Calculated properties

Crystal; Theory; Separation between the metal and substrate slabs [angstrom]
aluminum(001)/lithium chloride (001) (rock salt type) interface; r²SCAN+rVV10; 3.60